Relaxed structures from a DFT study of interstitial H near the interface of SiO2 on GaN(1-100)

They can include metastable forms and reference structures, such as a clean host or a free molecule. Learned potentials proposed many of the starting structures, and made any amorphous part.

A periodic cell (Ga80H5N80O70Si35, charge +1), relaxed in r2SCAN:
270
Lattice="12.7344 0 0 0 10.3688 0 -0.7418 0.9081 25.2844" pbc="T T T"
N 10.9 4.712 0.411
Ga 10.909 2.734 0.599
N 4.584 4.832 0.624
Ga 1.391 8.049 0.607
N 1.462 10.039 0.595
Ga 1.406 2.798 0.691
N 7.718 4.608 0.69
N 1.399 4.75 0.668
Ga 10.932 7.948 0.671
Ga 7.738 8.011 0.698
N 10.847 9.901 0.657
Ga 4.595 2.874 0.808
Ga 4.552 8.051 0.793
N 4.624 10.009 0.819
N 7.699 9.981 0.899
Ga 7.733 2.692 0.96
Ga 12.523 0.243 1.506
Ga 12.49 5.428 1.481
N 12.512 2.192 1.573
Ga 9.344 5.365 1.556
Ga 2.97 5.478 1.595
N 9.34 7.312 1.629
N 12.55 7.38 1.588
Ga 9.344 0.213 1.736
Ga 2.987 0.278 1.693
N 2.983 2.229 1.682
N 9.408 2.158 1.727
Ga 6.17 5.422 1.663
N 2.923 7.42 1.66
N 6.159 7.364 1.681
Ga 6.146 0.258 1.841
N 6.112 2.199 1.836
N 12.503 4.784 3.349
Ga 12.509 2.822 3.419
N 2.971 4.806 3.43
N 9.347 4.771 3.418
Ga 12.531 8.006 3.43
N 12.526 9.97 3.374
Ga 2.965 2.85 3.505
Ga 9.372 2.819 3.529
N 6.152 4.794 3.493
Ga 2.941 8.02 3.498
Ga 6.155 7.993 3.526
Ga 9.347 7.968 3.474
N 9.348 9.925 3.53
N 2.964 9.976 3.496
Ga 6.146 2.845 3.614
N 6.146 9.942 3.61
Ga 1.351 5.425 4.342
Ga 1.351 0.245 4.373
Ga 10.962 0.219 4.386
N 1.355 2.201 4.377
N 7.774 2.181 4.447
N 10.962 2.176 4.412
Ga 4.544 5.437 4.403
Ga 7.767 5.417 4.395
Ga 10.945 5.416 4.351
N 1.356 7.375 4.409
N 4.537 7.381 4.42
N 7.759 7.36 4.42
N 10.956 7.365 4.388
Ga 4.536 0.241 4.46
Ga 7.766 0.222 4.459
N 4.533 2.195 4.457
Ga 1.356 2.829 6.219
Ga 10.938 2.823 6.24
N 1.358 4.785 6.19
N 4.553 4.788 6.238
N 7.758 4.777 6.232
N 10.933 4.779 6.199
Ga 1.366 8.011 6.25
Ga 10.951 8.002 6.236
N 1.362 9.966 6.211
N 10.947 9.955 6.224
Ga 4.546 2.835 6.275
Ga 7.763 2.824 6.274
Ga 4.54 8.011 6.266
Ga 7.753 8.003 6.261
N 4.539 9.96 6.273
N 7.754 9.954 6.278
N 2.942 2.187 7.145
Ga 2.944 5.425 7.138
Ga 12.513 5.419 7.149
N 6.157 2.187 7.161
N 9.354 2.184 7.182
N 12.515 2.184 7.158
Ga 6.159 5.42 7.15
Ga 9.353 5.413 7.154
N -0.203 7.37 7.203
N 2.946 7.377 7.199
N 6.142 7.369 7.165
N 9.361 7.365 7.155
Ga 2.94 10.602 7.162
Ga 6.144 10.599 7.162
Ga 9.359 10.597 7.159
Ga 12.523 10.598 7.159
Ga -0.232 2.826 8.985
Ga 2.946 2.828 8.966
Ga 6.157 2.831 8.988
Ga 9.339 2.825 9.02
N -0.229 4.783 8.993
N 2.943 4.785 8.971
N 6.162 4.784 8.99
N 9.347 4.774 8.997
Ga 6.135 8.008 9.003
Ga 9.363 8.007 8.986
N -0.214 9.955 8.992
N 2.944 9.96 8.99
N 6.136 9.957 8.984
N 9.347 9.962 8.99
Ga -0.188 8.007 9.056
Ga 2.946 8.015 9.055
N 1.359 2.168 9.868
N 4.553 2.175 9.856
N 7.734 2.2 9.944
N 10.927 2.191 9.947
Ga 1.361 5.443 9.911
Ga 4.548 5.432 9.87
Ga 7.761 5.398 9.93
N 7.756 7.35 9.858
Ga 1.369 10.572 9.937
Ga 4.539 10.584 9.902
Ga 7.73 10.614 9.871
Ga 10.938 10.6 9.911
Ga 10.922 5.402 9.953
N 4.541 7.381 9.976
N 10.944 7.356 9.95
N 1.392 7.388 10.08
Ga 4.533 2.838 11.647
Ga 1.364 2.856 11.646
Ga 7.763 8.024 11.642
N 1.349 4.82 11.725
N 4.55 4.795 11.676
N 4.518 9.948 11.723
N 10.937 9.944 11.728
N 7.713 9.968 11.673
Ga 7.707 2.826 11.798
Ga 10.931 2.838 11.784
N 7.778 4.769 11.794
N 10.896 4.786 11.812
Ga 4.564 8.015 11.836
Ga 10.944 7.996 11.768
N 1.373 9.924 11.763
Ga 1.398 8.004 12.007
N 2.942 2.214 12.527
N -0.177 2.136 12.635
N 9.323 2.139 12.643
Ga 6.137 5.372 12.643
N 6.237 7.328 12.612
Ga 9.313 10.574 12.594
N 6.076 2.132 12.69
Ga 2.973 5.4 12.655
N 9.309 7.411 12.654
Ga -0.215 10.535 12.697
Ga 6.122 10.534 12.653
Ga 2.95 10.601 12.718
Ga -0.224 5.359 12.756
Ga 9.329 5.431 12.81
N -0.257 7.315 12.905
N 3.088 7.362 13.103
H 9.341 2.417 13.626
Si 2.898 2.848 14.169
O 2.898 4.435 14.16
O 5.991 4.402 14.18
O 6.078 9.538 14.19
O 9.155 9.77 14.197
H 2.878 10.273 14.196
Si 0.031 2.756 14.262
Si 5.757 2.828 14.282
O -0.196 4.339 14.27
Si 6.359 7.964 14.255
Si 9.205 8.174 14.258
O -0.249 9.61 14.28
Si 12.133 8.066 14.504
O 9.423 5.011 14.599
O 1.506 2.298 14.801
O 4.289 2.341 14.825
Si 3.613 7.478 14.869
O 7.815 7.597 14.897
O 10.591 7.738 14.948
O 5.193 7.086 14.957
O 11.637 1.946 15.101
O 6.741 2.144 15.346
O 0.157 7.361 15.739
O 3.644 8.905 15.698
O 2.824 6.435 15.817
Si 9.344 4.737 16.175
Si 11.356 2.335 16.636
O 7.895 4.139 16.58
O 10.405 3.611 16.661
Si 7.209 2.719 16.763
O 8.107 1.509 17.285
O 0.042 2.668 17.322
O 9.553 5.928 17.25
Si 3.882 9.123 17.297
Si 2.759 6.381 17.438
Si 0.094 7.56 17.351
O 10.692 1.117 17.472
O 0.443 9.121 17.576
O 2.813 10.272 17.732
O 6.059 2.985 17.889
O 1.22 6.535 17.919
O 3.62 7.655 17.964
O 5.292 9.581 17.997
O 3.365 5.028 18.096
O 11.464 7.32 18.163
Si 9.29 1.135 18.266
Si 1.449 9.913 18.536
Si 10.102 6.589 18.609
Si 0.433 2.406 18.861
O 9.011 10.08 18.888
O 0.751 0.854 19.142
O 1.734 3.252 19.173
O 8.926 7.553 19.161
O 9.318 2.302 19.427
Si 5.702 2.573 19.379
Si 3.037 4.108 19.386
Si 5.619 9.872 19.577
O 6.066 1.071 19.727
O 4.258 3.085 19.738
O 1.88 8.893 19.7
O 11.948 2.915 19.786
O 10.459 5.646 19.913
Si 8.539 8.926 19.892
O 6.915 9.025 20.092
H 7.712 3.047 20.37
Si 10.587 2.421 20.474
O 6.794 3.382 20.532
O 4.28 9.752 20.494
O 2.834 4.972 20.723
Si 2.973 8.838 20.878
O 10.826 0.93 20.989
O 8.203 5.428 21.131
O 5.389 5.497 21.111
O 3.656 7.404 21.068
Si 9.825 5.165 21.325
O 9.404 9.094 21.266
O 10.068 3.563 21.492
Si 6.775 4.835 21.54
Si 3.842 5.905 21.54
O 12.057 9.01 21.769
Si 10.701 9.914 21.827
O 2.065 9.179 22.152
O 10.399 5.829 22.701
Si 0.579 9.314 22.792
O 6.767 4.641 23.125
O 3.471 5.746 23.108
O 0.316 10.902 23.103
O 10.542 10.429 23.339
O 2.631 0.905 23.839
O 8.214 11.059 23.815
O 8.284 6.571 23.908
O 5.433 11.086 23.875
O 5.634 6.746 24.041
Si 9.891 6.485 24.117
O 0.547 8.444 24.147
Si 9.745 1.044 24.305
Si 1.096 1.304 24.263
Si 6.922 5.825 24.254
O 10.087 2.612 24.359
O 0.789 2.868 24.363
Si 4.046 6.597 24.361
O 10.418 7.957 24.373
Si 4.033 1.308 24.501
O 4.087 2.905 24.539
O 3.513 8.088 24.497
H 7.025 8.694 24.474
Si 6.863 1.176 24.551
O 6.952 2.752 24.666
H 0.686 5.995 24.986

A periodic cell (Ga80H5N80O70Si35, charge -1), relaxed in r2SCAN:
270
Lattice="12.7344 0 0 0 10.3688 0 -0.7418 0.9081 25.2844" pbc="T T T"
N 10.891 4.706 0.421
Ga 10.907 2.737 0.598
N 4.571 4.848 0.634
Ga 10.942 7.959 0.638
Ga 1.386 8.065 0.569
N 1.474 10.056 0.604
Ga 1.412 2.807 0.694
N 7.71 4.619 0.703
N 1.396 4.761 0.672
Ga 7.741 8.028 0.706
N 10.867 9.909 0.682
Ga 4.596 2.891 0.81
Ga 4.547 8.068 0.801
N 4.628 10.022 0.845
N 7.695 9.993 0.942
Ga 7.737 2.707 0.952
Ga 12.531 0.248 1.496
Ga 9.343 5.375 1.538
Ga 12.477 5.441 1.46
N 12.52 2.2 1.583
Ga 2.965 5.497 1.593
N 9.347 7.323 1.632
N 12.553 7.389 1.591
Ga 9.358 0.219 1.731
Ga 2.986 0.292 1.694
N 2.99 2.245 1.7
N 9.408 2.165 1.74
Ga 6.17 5.435 1.652
N 2.913 7.436 1.669
N 6.155 7.377 1.694
N 6.115 2.216 1.846
Ga 6.147 0.277 1.855
Ga 12.517 2.835 3.415
N 2.974 4.822 3.439
N 9.351 4.785 3.423
N 12.509 4.797 3.352
Ga 12.537 8.018 3.418
N 12.538 9.982 3.387
Ga 9.377 2.833 3.526
Ga 2.973 2.866 3.51
N 6.155 4.812 3.501
Ga 2.94 8.036 3.496
Ga 6.159 8.008 3.526
Ga 9.357 7.98 3.464
N 9.357 9.937 3.542
N 2.971 9.992 3.509
Ga 6.154 2.863 3.615
N 6.151 9.957 3.631
Ga 1.353 5.439 4.338
Ga 10.951 5.429 4.344
Ga 10.972 0.231 4.384
Ga 1.358 0.259 4.376
N 1.362 2.216 4.389
N 10.969 2.189 4.419
Ga 7.774 5.432 4.39
Ga 4.549 5.454 4.402
N 1.359 7.39 4.419
N 4.539 7.398 4.43
N 7.766 7.375 4.427
N 10.963 7.378 4.394
Ga 7.777 0.236 4.46
Ga 4.541 0.257 4.466
N 4.542 2.212 4.469
N 7.78 2.196 4.458
Ga 1.368 2.844 6.222
Ga 10.948 2.837 6.239
N 1.369 4.799 6.197
N 4.563 4.804 6.245
N 7.767 4.793 6.237
N 10.943 4.793 6.203
Ga 10.962 8.015 6.234
N 1.375 9.981 6.223
N 10.958 9.969 6.232
Ga 7.773 2.839 6.276
Ga 4.558 2.85 6.28
Ga 1.375 8.025 6.251
Ga 4.549 8.025 6.269
Ga 7.764 8.017 6.26
N 4.55 9.975 6.286
N 7.765 9.968 6.288
Ga -0.211 5.433 7.149
Ga 2.955 5.439 7.142
N -0.209 2.197 7.163
N 2.956 2.202 7.154
N 6.169 2.202 7.172
N 9.364 2.198 7.189
Ga 6.169 5.434 7.152
Ga 9.363 5.427 7.154
N -0.194 7.384 7.209
N 2.956 7.391 7.208
N 6.152 7.385 7.172
N 9.372 7.378 7.161
Ga -0.2 10.611 7.164
Ga 2.952 10.616 7.17
Ga 6.156 10.613 7.168
Ga 9.371 10.61 7.163
Ga -0.216 2.837 8.987
Ga 2.968 2.841 8.974
Ga 6.174 2.844 8.998
Ga 9.351 2.837 9.026
N -0.213 4.795 8.994
N 2.96 4.798 8.977
N 6.175 4.797 8.994
N 9.36 4.787 8.999
Ga 6.148 8.02 9.01
Ga 9.378 8.019 8.991
N -0.197 9.967 8.998
N 2.963 9.973 9
N 6.152 9.969 8.992
N 9.361 9.974 8.997
Ga -0.173 8.019 9.061
Ga 2.961 8.028 9.063
N 1.379 2.178 9.864
N 4.574 2.188 9.872
N 10.941 2.199 9.945
Ga 4.564 5.443 9.881
Ga 7.774 5.408 9.935
Ga 1.375 5.456 9.916
N 7.771 7.361 9.862
Ga 1.386 10.582 9.945
Ga 4.558 10.596 9.916
Ga 7.746 10.626 9.881
Ga 10.954 10.609 9.918
N 7.749 2.213 9.958
Ga 10.938 5.413 9.953
N 4.556 7.393 9.986
N 10.96 7.367 9.956
N 1.406 7.4 10.086
Ga 1.391 2.868 11.641
Ga 7.781 8.034 11.649
Ga 4.566 2.846 11.673
N 1.369 4.83 11.726
N 4.569 4.804 11.684
N 10.956 9.949 11.732
N 4.541 9.96 11.736
N 7.731 9.98 11.68
Ga 7.724 2.833 11.821
Ga 10.953 2.845 11.783
N 7.79 4.775 11.791
N 10.915 4.792 11.803
Ga 10.967 7.999 11.781
N 1.395 9.929 11.767
Ga 4.58 8.025 11.853
Ga 1.418 8.009 12.027
N 2.964 2.225 12.524
N -0.147 2.141 12.602
N 9.349 2.146 12.649
N 6.258 7.334 12.613
Ga 9.335 10.581 12.604
N 6.104 2.14 12.732
Ga 2.991 5.415 12.664
Ga 6.156 5.378 12.657
N 9.327 7.416 12.651
Ga -0.195 10.541 12.703
Ga 6.144 10.546 12.675
Ga 2.969 10.613 12.728
Ga -0.209 5.356 12.763
Ga 9.346 5.433 12.805
N -0.235 7.309 12.915
N 3.107 7.369 13.114
H 9.379 2.425 13.633
Si 0.041 2.734 14.246
Si 2.907 2.86 14.169
O 2.89 4.447 14.163
O 6.002 4.41 14.187
O 6.107 9.534 14.195
O 9.17 9.767 14.196
H 2.894 10.279 14.204
Si 5.777 2.838 14.344
O -0.203 4.314 14.26
Si 6.38 7.96 14.264
Si 9.225 8.171 14.262
O -0.209 9.597 14.27
Si 12.161 8.06 14.527
O 9.43 4.989 14.565
O 1.52 2.289 14.777
O 4.288 2.354 14.826
O 5.217 7.068 14.947
Si 3.64 7.484 14.904
O 7.837 7.589 14.894
O 10.612 7.737 14.939
O 11.664 1.842 15.006
O 6.698 2.156 15.444
O 3.708 8.923 15.685
O 0.169 7.371 15.77
O 2.849 6.455 15.856
Si 9.367 4.652 16.141
O 10.328 3.41 16.497
Si 11.349 2.196 16.556
O 7.895 4.141 16.555
Si 7.283 2.69 16.857
O 8.25 1.465 17.177
O 0.015 2.675 17.187
O 9.757 5.794 17.196
Si 3.903 9.186 17.299
O 10.765 0.943 17.376
Si 0.094 7.607 17.395
Si 2.788 6.434 17.495
O 0.414 9.187 17.547
O 2.8 10.322 17.633
O 1.244 6.601 17.95
O 3.631 7.729 17.969
O 5.29 9.64 18.018
O 6.282 2.929 18.083
Si 9.371 1.02 18.221
O 3.461 5.13 18.165
O 11.465 7.337 18.19
Si 1.44 10.019 18.47
Si 10.108 6.537 18.587
Si 0.431 2.54 18.747
O 9.001 9.969 18.796
O 8.818 7.441 18.931
O 0.84 1.013 19.035
O 1.658 3.508 18.994
O 9.474 2.181 19.335
Si 3.109 4.036 19.323
O 4.14 2.806 19.389
Si 5.725 2.537 19.541
O 1.839 9.014 19.641
Si 5.629 9.822 19.631
O 11.951 3.049 19.65
Si 8.554 8.788 19.801
O 6.026 1.001 19.875
O 10.412 5.646 19.925
O 6.929 8.934 20.047
Si 10.688 2.368 20.411
O 4.291 9.547 20.536
O 6.364 3.413 20.751
O 3.103 4.679 20.799
O 11.235 0.939 20.878
O 3.273 7.24 20.929
Si 2.866 8.79 20.852
O 9.559 8.752 21.06
O 8.164 5.299 21.166
O 5.462 5.82 21.218
Si 9.777 5.069 21.309
O 10.15 3.498 21.446
Si 6.68 4.784 21.542
Si 3.86 5.891 21.52
H 9.152 10.883 21.639
Si 10.458 10.065 21.726
O 11.915 9.069 21.782
O 1.961 9.168 22.118
O 10.343 5.738 22.715
Si 0.439 9.349 22.735
O 3.481 5.789 23.108
O 0.327 10.951 23.099
O 6.672 4.681 23.17
O 10.614 10.42 23.376
O 2.656 0.892 23.855
O 8.264 6.603 23.946
O 8.234 11.011 23.919
O 5.448 11.074 23.916
Si 9.874 6.466 24.087
O 5.625 6.83 24.139
O 0.494 8.488 24.13
Si 1.117 1.309 24.25
Si 6.892 5.856 24.249
Si 9.783 1.033 24.288
O 10.091 2.612 24.381
O 0.848 2.883 24.381
Si 4.032 6.629 24.362
O 10.433 7.916 24.388
Si 4.048 1.31 24.514
O 3.466 8.108 24.52
H 7.028 8.729 24.486
Si 6.88 1.172 24.576
O 4.099 2.906 24.559
O 6.966 2.748 24.677
H 0.686 6.003 24.988

A periodic cell (Ga80H5N80O70Si35, charge -1), relaxed in r2SCAN:
270
Lattice="12.7344 0 0 0 10.3688 0 -0.7418 0.9081 25.2844" pbc="T T T"
N 10.886 4.7 0.414
Ga 10.904 2.724 0.576
N 4.564 4.841 0.62
Ga 10.932 7.931 0.634
Ga 1.392 8.042 0.582
N 10.863 9.88 0.6
N 1.467 10.034 0.599
Ga 1.403 2.795 0.691
N 7.701 4.61 0.69
N 1.392 4.747 0.669
Ga 7.737 8.017 0.688
Ga 4.591 2.886 0.805
Ga 4.548 8.06 0.803
N 4.622 10.015 0.831
Ga 7.732 2.7 0.943
N 7.697 9.987 0.9
Ga 12.518 0.232 1.478
Ga 9.332 5.36 1.534
Ga 12.474 5.422 1.464
N 12.508 2.184 1.571
Ga 6.163 5.426 1.643
Ga 2.964 5.482 1.592
N 9.341 7.311 1.621
N 12.549 7.374 1.579
Ga 9.36 0.205 1.697
Ga 2.984 0.281 1.693
N 2.981 2.233 1.691
N 9.408 2.151 1.72
N 2.914 7.423 1.672
N 6.158 7.37 1.686
Ga 6.15 0.267 1.838
N 6.112 2.207 1.837
N 12.506 4.784 3.348
Ga 12.511 2.821 3.413
N 2.971 4.811 3.436
N 9.349 4.773 3.414
Ga 12.534 8.005 3.416
N 12.529 9.97 3.367
Ga 9.377 2.819 3.516
Ga 2.968 2.855 3.509
N 6.153 4.803 3.492
Ga 2.94 8.025 3.501
Ga 6.16 7.999 3.524
Ga 9.354 7.97 3.459
N 9.359 9.929 3.511
N 2.968 9.983 3.503
Ga 6.152 2.853 3.611
N 6.153 9.949 3.614
Ga 1.351 5.428 4.343
Ga 10.947 5.417 4.345
Ga 1.352 0.249 4.372
Ga 7.78 0.227 4.45
Ga 10.967 0.221 4.378
N 1.357 2.206 4.386
N 10.965 2.179 4.415
Ga 4.548 5.444 4.403
Ga 7.772 5.422 4.389
N 1.355 7.381 4.416
N 4.54 7.39 4.426
N 7.767 7.367 4.421
N 10.96 7.368 4.388
Ga 4.543 0.248 4.462
N 4.54 2.204 4.466
N 7.781 2.187 4.451
Ga 1.366 2.835 6.229
Ga 10.949 2.829 6.244
N 1.367 4.792 6.197
N 4.561 4.798 6.242
N 7.769 4.787 6.233
N 10.944 4.786 6.201
Ga 10.962 8.007 6.236
N 1.371 9.974 6.216
N 10.958 9.963 6.223
Ga 4.557 2.843 6.284
Ga 7.777 2.831 6.278
Ga 1.373 8.018 6.255
Ga 4.549 8.019 6.271
Ga 7.766 8.011 6.261
N 4.55 9.97 6.279
N 7.77 9.963 6.277
Ga 2.953 5.433 7.148
N -0.209 2.192 7.172
N 2.954 2.197 7.16
N 6.17 2.197 7.17
N 9.367 2.193 7.194
Ga 6.17 5.429 7.152
Ga 9.366 5.421 7.161
Ga 12.522 5.425 7.16
N -0.195 7.378 7.211
N 2.956 7.386 7.207
N 6.154 7.38 7.169
N 9.373 7.374 7.162
Ga -0.201 10.604 7.168
Ga 2.951 10.61 7.172
Ga 6.159 10.609 7.166
Ga 9.374 10.605 7.166
Ga -0.214 2.832 9.007
Ga 2.966 2.837 8.99
Ga 6.177 2.842 9.004
Ga 9.361 2.834 9.041
N -0.214 4.79 9.004
N 2.958 4.795 8.981
N 6.178 4.795 8.988
N 9.367 4.785 9.002
Ga 6.151 8.019 9.012
Ga 9.383 8.016 8.999
N -0.196 9.963 8.999
N 2.961 9.971 8.999
N 6.155 9.969 8.987
N 9.369 9.973 8.998
Ga -0.173 8.013 9.072
Ga 2.959 8.024 9.07
N 1.379 2.176 9.89
N 4.578 2.188 9.879
Ga 1.374 5.45 9.933
Ga 4.567 5.442 9.881
Ga 7.776 5.409 9.936
N 7.772 7.363 9.863
Ga 4.559 10.597 9.918
Ga 7.75 10.627 9.883
Ga 10.961 10.608 9.934
N 7.755 2.214 9.96
N 10.947 2.2 9.974
Ga 10.938 5.408 9.977
N 4.558 7.394 9.984
N 10.961 7.364 9.966
Ga 1.386 10.578 9.958
N 1.407 7.396 10.092
Ga 4.577 2.849 11.687
Ga 1.389 2.859 11.682
N 1.367 4.823 11.742
N 4.577 4.807 11.679
Ga 7.785 8.043 11.654
N 4.542 9.965 11.734
N 7.734 9.987 11.678
N 10.969 9.952 11.747
Ga 7.737 2.839 11.83
Ga 10.968 2.841 11.832
N 7.792 4.78 11.783
N 10.912 4.79 11.831
Ga 10.97 8.001 11.799
N 1.396 9.93 11.776
Ga 4.583 8.03 11.857
Ga 1.415 8.009 12.044
N 2.978 2.233 12.549
N 6.261 7.344 12.615
Ga 9.34 10.586 12.61
N -0.135 2.137 12.675
N 6.12 2.148 12.737
N 9.353 2.151 12.676
Ga 2.999 5.414 12.659
Ga 6.163 5.389 12.658
N 9.325 7.434 12.656
Ga -0.187 10.542 12.741
Ga 2.973 10.62 12.737
Ga 6.148 10.558 12.675
Ga -0.207 5.343 12.798
Ga 9.331 5.454 12.816
N -0.234 7.297 12.928
N 3.107 7.367 13.109
H 9.367 2.408 13.669
Si 2.951 2.878 14.198
O 6.016 4.424 14.182
O 2.945 4.466 14.169
O 6.082 9.549 14.191
O 9.173 9.778 14.197
H 2.886 10.291 14.211
Si 0.068 2.727 14.343
O -0.212 4.307 14.297
Si 6.376 7.979 14.269
Si 9.223 8.184 14.28
O -0.164 9.569 14.285
Si 5.823 2.849 14.359
Si 12.166 8.045 14.548
O 9.253 5.178 14.597
O 1.576 2.338 14.847
O 4.335 2.361 14.842
O 5.216 7.077 14.946
Si 3.638 7.477 14.896
O 7.825 7.633 14.912
O 10.613 7.748 14.949
O 11.808 1.78 15.158
O 6.781 2.202 15.446
O 3.686 8.927 15.651
O 0.16 7.324 15.785
O 2.863 6.456 15.871
O 10.095 3.288 16.105
Si 9.265 4.656 16.126
Si 11.157 2.194 16.608
O 7.8 4.233 16.659
Si 7.237 2.742 16.921
O 10.594 0.911 17.335
O 9.835 5.659 17.258
Si 3.887 9.223 17.252
O 8.128 1.541 17.404
O -0.378 2.955 17.402
Si 0.1 7.563 17.409
Si 2.813 6.456 17.51
O 0.424 9.139 17.551
O 2.784 10.36 17.577
O 5.285 9.68 17.939
O 6.086 2.994 18.025
O 1.269 6.582 17.973
O 3.603 7.791 17.968
O 3.532 5.193 18.212
O 11.495 7.272 18.239
Si 9.273 1.03 18.448
O 9.189 9.718 18.428
Si 1.421 10.064 18.408
Si 10.156 6.443 18.632
Si 0.384 2.632 18.781
O 1.693 3.531 18.762
O 0.752 1.064 18.857
O 9.959 2.541 19.007
O 8.893 7.326 19.113
Si 3.075 4.069 19.303
Si 5.664 2.565 19.514
O 4.076 2.833 19.495
Si 5.661 9.848 19.54
Si 8.617 8.844 19.63
O 1.839 9.168 19.669
O 5.942 1.03 19.845
H 8.515 1.018 19.775
O 6.997 8.999 19.902
O 10.48 5.554 19.974
O -0.449 3.018 20.105
Si 10.776 2.487 20.378
O 4.362 9.489 20.483
O 6.383 3.414 20.71
O 10.933 0.937 20.836
O 2.958 4.705 20.787
Si 2.916 8.807 20.794
O 3.226 7.236 20.863
O 9.485 9.082 21.026
O 8.147 5.31 21.174
O 5.394 5.776 21.193
Si 9.751 5.032 21.328
O 10.083 3.454 21.489
Si 6.652 4.782 21.512
Si 3.789 5.886 21.484
O 12.076 9.016 21.727
Si 10.715 9.936 21.654
O 2.077 9.17 22.131
O 10.33 5.726 22.722
Si 0.582 9.307 22.755
O 6.649 4.683 23.148
O 3.439 5.819 23.085
O 0.303 10.887 23.119
O 10.487 10.44 23.186
O 2.63 0.895 23.847
O 8.201 11.039 23.821
O 8.254 6.599 23.948
O 5.425 11.078 23.892
Si 9.863 6.457 24.089
O 5.612 6.825 24.126
O 0.542 8.443 24.128
Si 9.752 1.026 24.221
Si 6.878 5.848 24.233
Si 1.095 1.295 24.256
Si 4.019 6.63 24.344
O 10.097 2.592 24.351
O 0.796 2.86 24.373
O 10.43 7.918 24.358
Si 6.86 1.177 24.539
Si 4.029 1.307 24.502
O 4.075 2.903 24.55
O 3.463 8.112 24.52
H 7.036 8.724 24.467
O 6.955 2.75 24.661
H 0.683 5.987 24.985
